Simulation summary

r²SCAN molecular dynamics run on α-quartz SiO₂(0001) + 7.0 HF nm⁻² (added to the bare, siloxane-closed surface), recoil ejection of H2O from the surface, H₂O launched outward along the normal with 0.8502 eV, all its atoms at one velocity, no covalent anchoring, O sitting 0.60 Å lower than the highest atom, cell area 1.44 nm², 0 K, one run (remark: may be off, as the trajectory didn't conserve energy well) finished: highest force resisting detachment of H₂O from the surface = 0.39 eV/Å, height gain of the H₂O at peak restoring force = 0.84 Å, polar ejection angle θ of H₂O at the moment of escape = 15 deg, in-plane translational energy of H₂O on leaving the surface = 0.02 eV, rotation-vibration kinetic energy of the H₂O fragment as it breaks free of the surface = 0.01 eV, lattice kinetic energy as the departing H₂O clears the slab = 0.02 eV